Computed values

Within r2SCAN+U, cubic NiO is found to have a FM stabilisation energy with both spin configurations on a common structure of -111.9 meV per magnetic atom, a shift in FM stabilisation energy relative to antiparallel order for each 1% of volume expansion of 3.35 meV per magnetic atom, an excess volume ΔV/V of the FM configuration over the antiparallel configuration of 1.32 % and a FM/AFM ratio of local magnetic moment magnitudes of 1.03.
Within r2SCAN+U, Ba₂CoTaO₆ (space group I4/mmm) is found to have a FM stabilisation energy with both spin configurations on a common structure of -28.5 meV per magnetic atom, a shift in FM stabilisation energy relative to antiparallel order for each 1% of volume expansion of 1.30 meV per magnetic atom, an excess volume ΔV/V of the FM configuration over the antiparallel configuration of 0.11 % and a FM/AFM ratio of local magnetic moment magnitudes of 1.01.
MnTcF₆ (space group Fm-3m) was studied in r2SCAN+U, where its FM stabilisation energy with both spin configurations on a common structure equals -3.5 meV per magnetic atom, its shift in FM stabilisation energy relative to antiparallel order for each 1% of volume expansion equals 0.62 meV per magnetic atom, its FM/AFM ratio of local magnetic moment magnitudes equals 1.01 and its excess volume ΔV/V of the FM configuration over the antiparallel configuration equals 0.19 %.
WFeAl₄ (space group F222) was studied in r2SCAN meta-GGA, where its FM stabilisation energy with both spin configurations on a common structure equals 132.9 meV per magnetic atom, its shift in FM stabilisation energy relative to antiparallel order for each 1% of volume expansion equals -2.61 meV per magnetic atom, its excess volume ΔV/V of the FM configuration over the antiparallel configuration equals -0.34 % and its FM/AFM ratio of local magnetic moment magnitudes equals 1.06.
VBr₂ (space group R-3m) was studied in r2SCAN+rVV10, where its FM stabilisation energy with both spin configurations on a common structure equals -51.8 meV per magnetic atom, its shift in FM stabilisation energy relative to antiparallel order for each 1% of volume expansion equals 2.36 meV per magnetic atom, its excess volume ΔV/V of the FM configuration over the antiparallel configuration equals 2.19 %, its FM/AFM ratio of local magnetic moment magnitudes equals 1.02, its percentage loss of antiferromagnetic stabilisation energy (vs FM) under 1% tensile volumetric strain equals 4.6 % and its stabilisation energy of antiparallel over parallel spin order on the same fixed structure equals 52 meV per magnetic atom.
CoMnF₆ (space group R-3) was studied in r2SCAN+U, where its FM stabilisation energy with both spin configurations on a common structure equals 4.2 meV per magnetic atom, its shift in FM stabilisation energy relative to antiparallel order for each 1% of volume expansion equals 1.12 meV per magnetic atom, its excess volume ΔV/V of the FM configuration over the antiparallel configuration equals 1.18 %, its FM/AFM ratio of local magnetic moment magnitudes equals 1.00, its magnitude of the shift in the ferromagnetic stabilization energy relative to antiparallel order for a 1% larger cell volume equals 1.12 meV per magnetic atom and its magnitude of the volume change needed to make the two magnetic orders degenerate equals 1.4 %.
AgNiF5 (space group C2/c) was studied in r2SCAN+U, where its FM stabilisation energy with both spin configurations on a common structure equals -9.6 meV per magnetic atom, its shift in FM stabilisation energy relative to antiparallel order for each 1% of volume expansion equals -0.25 meV per magnetic atom, its FM/AFM ratio of local magnetic moment magnitudes equals 1.02 and its excess volume ΔV/V of the FM configuration over the antiparallel configuration equals -0.10 %.
Within r2SCAN+U, SrCrRhO4 (space group P21/m) is found to have a FM stabilisation energy with both spin configurations on a common structure of -16.9 meV per magnetic atom, a shift in FM stabilisation energy relative to antiparallel order for each 1% of volume expansion of 1.75 meV per magnetic atom, an excess volume ΔV/V of the FM configuration over the antiparallel configuration of 0.23 %, a FM/AFM ratio of local magnetic moment magnitudes of 1.01, a percentage loss of antiferromagnetic stabilisation energy (vs FM) under 1% tensile volumetric strain of 10.3 % and a stabilisation energy of antiparallel over parallel spin order on the same fixed structure of 17 meV per magnetic atom.
Within r2SCAN+U, NiPt₃O₆ (space group Cmmm) is found to have a FM stabilisation energy with both spin configurations on a common structure of -4.1 meV per magnetic atom, a shift in FM stabilisation energy relative to antiparallel order for each 1% of volume expansion of -0.02 meV per magnetic atom, a FM/AFM ratio of local magnetic moment magnitudes of 1.01 and an excess volume ΔV/V of the FM configuration over the antiparallel configuration of 0.00 %.
Within r2SCAN+U, delafossite CuFeO2 (space group R-3m) is found to have a FM stabilisation energy with both spin configurations on a common structure of -11.2 meV per magnetic atom, a shift in FM stabilisation energy relative to antiparallel order for each 1% of volume expansion of 0.25 meV per magnetic atom, an excess volume ΔV/V of the FM configuration over the antiparallel configuration of 0.06 %, a FM/AFM ratio of local magnetic moment magnitudes of 1.02, a percentage loss of antiferromagnetic stabilisation energy (vs FM) under 1% tensile volumetric strain of 2.2 % and a stabilisation energy of antiparallel over parallel spin order on the same fixed structure of 11 meV per magnetic atom.
Within r2SCAN+U, RbCo2F6 (space group F-43m) is found to have a FM stabilisation energy with both spin configurations on a common structure of -108.1 meV per magnetic atom, a shift in FM stabilisation energy relative to antiparallel order for each 1% of volume expansion of 3.09 meV per magnetic atom, an excess volume ΔV/V of the FM configuration over the antiparallel configuration of 0.86 % and a FM/AFM ratio of local magnetic moment magnitudes of 1.03.
Within r2SCAN meta-GGA, half-Heusler MnAuSb is found to have a FM stabilisation energy with both spin configurations on a common structure of -41.2 meV per magnetic atom, a shift in FM stabilisation energy relative to antiparallel order for each 1% of volume expansion of 2.11 meV per magnetic atom, a FM/AFM ratio of local magnetic moment magnitudes of 1.04 and an excess volume ΔV/V of the FM configuration over the antiparallel configuration of 0.59 %.
Within r2SCAN meta-GGA, MnRuSn4 (space group I422) is found to have a FM stabilisation energy with both spin configurations on a common structure of -8.4 meV per magnetic atom, a shift in FM stabilisation energy relative to antiparallel order for each 1% of volume expansion of -3.02 meV per magnetic atom, a FM/AFM ratio of local magnetic moment magnitudes of 0.94 and an excess volume ΔV/V of the FM configuration over the antiparallel configuration of -0.42 %.
Within r2SCAN+U, RbMnFeF₆ (space group F-43m) is found to have a FM stabilisation energy with both spin configurations on a common structure of -126.8 meV per magnetic atom, a shift in FM stabilisation energy relative to antiparallel order for each 1% of volume expansion of 5.48 meV per magnetic atom, an excess volume ΔV/V of the FM configuration over the antiparallel configuration of 1.52 %, a FM/AFM ratio of local magnetic moment magnitudes of 1.02, a percentage loss of antiferromagnetic stabilisation energy (vs FM) under 1% tensile volumetric strain of 4.3 % and a stabilisation energy of antiparallel over parallel spin order on the same fixed structure of 127 meV per magnetic atom.
Sc₃MnCo₄ (space group Im-3m) was studied in r2SCAN meta-GGA, where its FM stabilisation energy with both spin configurations on a common structure equals 86.4 meV per magnetic atom, its shift in FM stabilisation energy relative to antiparallel order for each 1% of volume expansion equals -2.03 meV per magnetic atom, its excess volume ΔV/V of the FM configuration over the antiparallel configuration equals -1.19 % and its FM/AFM ratio of local magnetic moment magnitudes equals 1.06.
NaLiV₂Cl₆ (space group R3) was studied in r2SCAN+U, where its FM stabilisation energy with both spin configurations on a common structure equals -7.9 meV per magnetic atom, its shift in FM stabilisation energy relative to antiparallel order for each 1% of volume expansion equals 1.10 meV per magnetic atom, its excess volume ΔV/V of the FM configuration over the antiparallel configuration equals 0.51 %, its FM/AFM ratio of local magnetic moment magnitudes equals 1.01, its magnitude of the shift in the ferromagnetic stabilization energy relative to antiparallel order for a 1% larger cell volume equals 1.10 meV per magnetic atom and its magnitude of the volume change needed to make the two magnetic orders degenerate equals 5.5 %.
Within r2SCAN meta-GGA, MnFe₃As₂ (space group P4mm) is found to have a FM stabilisation energy with both spin configurations on a common structure of -52.4 meV per magnetic atom, a shift in FM stabilisation energy relative to antiparallel order for each 1% of volume expansion of -1.10 meV per magnetic atom, an excess volume ΔV/V of the FM configuration over the antiparallel configuration of -0.80 % and a FM/AFM ratio of local magnetic moment magnitudes of 0.99.
Within r2SCAN+U, cubic perovskite TlNiF₃ (space group Pm-3m) is found to have a FM stabilisation energy with both spin configurations on a common structure of -60.1 meV per magnetic atom, a shift in FM stabilisation energy relative to antiparallel order for each 1% of volume expansion of 1.95 meV per magnetic atom, an excess volume ΔV/V of the FM configuration over the antiparallel configuration of 0.50 %, a FM/AFM ratio of local magnetic moment magnitudes of 1.02, a percentage loss of antiferromagnetic stabilisation energy (vs FM) under 1% tensile volumetric strain of 3.3 % and a stabilisation energy of antiparallel over parallel spin order on the same fixed structure of 60 meV per magnetic atom.
TlCuF₃ (space group I4/mcm) was studied in r2SCAN meta-GGA, where its FM stabilisation energy with both spin configurations on a common structure equals -63.1 meV per magnetic atom, its shift in FM stabilisation energy relative to antiparallel order for each 1% of volume expansion equals -0.83 meV per magnetic atom, its excess volume ΔV/V of the FM configuration over the antiparallel configuration equals -0.38 % and its FM/AFM ratio of local magnetic moment magnitudes equals 1.06.
Within r2SCAN+U, spinel LiCrGeO₄ (space group Imma) is found to have a FM stabilisation energy with both spin configurations on a common structure of -15.6 meV per magnetic atom, a shift in FM stabilisation energy relative to antiparallel order for each 1% of volume expansion of 2.04 meV per magnetic atom, a FM/AFM ratio of local magnetic moment magnitudes of 1.01, an excess volume ΔV/V of the FM configuration over the antiparallel configuration of 0.31 %, a percentage loss of antiferromagnetic stabilisation energy (vs FM) under 1% tensile volumetric strain of 13.1 % and a stabilisation energy of antiparallel over parallel spin order on the same fixed structure of 16 meV per magnetic atom.
ScMnCo₂ (space group Fm-3m) was studied in DFT (PBE), where its FM stabilisation energy with both spin configurations on a common structure equals 85.9 meV per magnetic atom, its shift in FM stabilisation energy relative to antiparallel order for each 1% of volume expansion equals -1.37 meV per magnetic atom, its excess volume ΔV/V of the FM configuration over the antiparallel configuration equals -0.85 % and its FM/AFM ratio of local magnetic moment magnitudes equals 1.08.
FePtSb₄ (space group P2/m) was studied in r2SCAN meta-GGA, where its FM stabilisation energy with both spin configurations on a common structure equals -15.1 meV per magnetic atom, its shift in FM stabilisation energy relative to antiparallel order for each 1% of volume expansion equals -2.60 meV per magnetic atom, its FM/AFM ratio of local magnetic moment magnitudes equals 0.91 and its excess volume ΔV/V of the FM configuration over the antiparallel configuration equals -0.35 %.
Within r2SCAN+U, NaCoF₃ (space group R-3c) is found to have a FM stabilisation energy with both spin configurations on a common structure of -32.1 meV per magnetic atom, a shift in FM stabilisation energy relative to antiparallel order for each 1% of volume expansion of 0.62 meV per magnetic atom, an excess volume ΔV/V of the FM configuration over the antiparallel configuration of 0.21 % and a FM/AFM ratio of local magnetic moment magnitudes of 1.01.
CsNiCl₃ (space group P6₃/mmc) was studied in r2SCAN+U, where its FM stabilisation energy with both spin configurations on a common structure equals -2.6 meV per magnetic atom, its shift in FM stabilisation energy relative to antiparallel order for each 1% of volume expansion equals 0.33 meV per magnetic atom, its excess volume ΔV/V of the FM configuration over the antiparallel configuration equals 0.21 %, its FM/AFM ratio of local magnetic moment magnitudes equals 1.00, its magnitude of the shift in the ferromagnetic stabilization energy relative to antiparallel order for a 1% larger cell volume equals 0.33 meV per magnetic atom and its magnitude of the volume change needed to make the two magnetic orders degenerate equals 8.1 %.